First-principles data

- orthorhombic Hf2SiGeO8 in Cmmm, 2 + 2 superlattice: GGA-PBEsol average distance between Ge and its 6 nearest neighbours 1.935 angstrom